Simulation summary

At the MACE-MPA-0 (machine-learned potential) level, Cd replacing Bi in tetragonal BiSbU (P4/nmm, No. 129) (1 in 8) shows a substitution energy of 0.24 eV.

At the PBEsol level, Ni replacing Pt (next to 6 Y) in cubic Ga4Pt13Y6 (Im-3m, No. 229) (1 in 26) shows a substitution energy of 1.85 eV.

According to MS1, I replacing Se in orthorhombic As3Sc4Se (Cmmm, No. 65) (1 in 4) (remark: doubtful: it includes the strain energy of another functional's geometry) has a substitution energy of 2.36 eV.

According to OFR2, In substituting for Hf in La2Hf3O9 (I23) (1 in 6) (remark: doubtful: it includes the strain energy of another functional's geometry) has a substitution energy of 7.83 eV.